| compound | functional | remark | distance to the nearest As atom (at the easiest hop's saddle) [Å] | height above the clean surface's outermost atom (at the easiest hop's saddle) [Å] | Bader charge (at the easiest hop's saddle) [e] | magnitude of its Hirshfeld spin moment (at the easiest hop's saddle) [μB] |
|---|---|---|---|---|---|---|
| a single Fe adatom on bare InAs(110) | r2SCAN+rVV10 | functionals disagree on its spin | 2.51 | -0.17 | 0.49 | 3.35 |